DFT results

crystal & system & functional & theoretical smallest direct gap [eV] & observed \\
\hline
chalcopyrite CGSe & -1.2% biaxial strain in the (001) plane & PBE+D3(BJ) & 0.151 & unstrained CuGaSe2 (chalcopyrite, I-42d): band gap 1.68 eV (300 K) \\